DFT results

DFT (PBE) gives Hf5MnBi2 in #140 a formation energy of -0.2 eV atom⁻¹. SevenNet-0 (machine-learned potential) gives SrCa6Pb in #123 a formation energy of -0.2 eV atom⁻¹. r2SCAN meta-GGA predicts that Zr3Ti3WN7 in #8 (remark: doubtful: it includes the strain energy of another functional's geometry) has a formation energy of -1.6 eV atom⁻¹. DFT-LDA gives ordered InP0.75Sb0.25 in #38 a formation energy of -0.1 eV atom⁻¹. SCAN gives CoRu3Ge2Si2 in #6 (remark: doubtful: it includes the strain energy of another functional's geometry) a formation energy of -0.4 eV atom⁻¹. MACE-MPA-0 (machine-learned potential) predicts that ordered Cd0.75Hg0.25O in #12 has a formation energy of -0.9 eV atom⁻¹. SevenNet-0 (machine-learned potential) gives Ag2CuSn in #6 a formation energy of 0.0 eV atom⁻¹. r²SCAN+D3(BJ) predicts that diantimony triselenide in #62 (remark: doubtful: it includes the strain energy of another functional's geometry) has a formation energy of -0.3 eV atom⁻¹. Experiment gives it a formation enthalpy of -127.7 kJ/mol (298 K). MACE-MPA-0 (machine-learned potential) predicts that PtNiGeSi in #31 has a formation energy of -0.5 eV atom⁻¹. PW91 gives ordered Zr0.5Ti0.5Ge0.5Si1.5 in #5 (remark: doubtful: it includes the strain energy of another functional's geometry) a formation energy of -0.5 eV atom⁻¹. DFT (PBEsol) predicts that an ultrathin sheet of AsSbSe3 has a formation energy of -0.2 eV atom⁻¹. DFT (PBEsol) predicts that Nb8Ni2SiSb in P422 has a formation energy of -0.2 eV atom⁻¹. PET-OMat-S (machine-learned potential) predicts that MnCo2Ni in Pmm2 has a formation energy of 0.0 eV atom⁻¹. MS2 gives ordered Mg2Hf0.5Ti0.5O4 in #17 a formation energy of -3.1 eV atom⁻¹. rSCAN predicts that TaW2CN2 in #156 (remark: doubtful: it includes the strain energy of another functional's geometry) has a formation energy of -0.6 eV atom⁻¹. DFT (PBEsol) predicts that Sr2HfGeO6 in #225 has a formation energy of -2.9 eV atom⁻¹.